Computed values

Q: What does r2SCAN+rVV10 give for Cmce Ga (100) on a Fm-3m Li<sub>2</sub>O (111) substrate?
A: The shortest distance across is 2.05 Å and the interface dipole is 2.21 eV.

Task: estimate the r2SCAN+rVV10 result for P4<sub>2</sub>/mnm SnO<sub>2</sub> (100) on a P3<sub>1</sub>21 GaPO<sub>4</sub> (0001) substrate, lattice match 2.
Answer: shortest distance across 1.79 Å and interface dipole -0.752 eV

Q: What does r2SCAN+rVV10 give for P63/mmc Ti2AlC(0001) on Pmc21 AlGaN2(010) [wurtzite (10-10)]?
A: The shortest distance across is 2.03 Å and the interface dipole is 0.757 eV.

Task: estimate the r2SCAN+rVV10 result for I4/mmm In (001) on a F-43m CuI (100) substrate, lattice match 4.
Answer: shortest distance across 2.56 Å and interface dipole -0.977 eV

Task: estimate the r2SCAN+rVV10 result for P6/mmm LaCu<sub>2</sub> (10-10) on an Imma Zn<sub>2</sub>SnO<sub>4</sub> (010) [spinel (110)] substrate.
Answer: shortest distance across 2.22 Å and interface dipole -1.31 eV

Task: estimate the r2SCAN+rVV10 result for P-6m2 WN (10-10) on an I4/mmm PbF<sub>4</sub> (001) substrate.
Answer: shortest distance across 1.82 Å and interface dipole -3.32 eV

Q: What does r2SCAN+rVV10 give for Im-3m W (110) on a C2/m Ga<sub>2</sub>O<sub>3</sub> (100) substrate?
A: The shortest distance across is 2.03 Å and the interface dipole is 0.568 eV.

Q: What does r2SCAN+rVV10 give for Fm-3m ScSb (100) on a Pm-3m BaSnO<sub>3</sub> (100) substrate?
A: The shortest distance across is 2.28 Å and the interface dipole is 0.734 eV.